| Formula | Case | Functional | Remark | O 1s binding energy shift in the initial-state approximation, relative to the O mean in the pristine film [eV] | Change in the atom's initial-state O 1s binding energy on introducing the defect [eV] |
|---|---|---|---|---|---|
| amorphous indium gallium zinc oxide with an atomic ratio of In:Ga:Zn = 4:1:1 | O atom (bonded to 3 In and 1 Zn; 3.55 Å from the defect) at interstitial H (charge -1; as a hydroxyl; nearest metals In at 2.6 Å, In at 2.6 Å, Zn at 2.7 Å, In at 2.8 Å and In at 2.8 Å) | DFT-r2SCAN | not checked against measurements; a learned potential made the glass; metals trap two of the electrons, and in HSE06 such forms are almost never as stable as charge +1; without the cell's charged background, about 0.2 eV higher per unit of positive charge; with the core hole its sign may differ | -0.68 | -0.48 |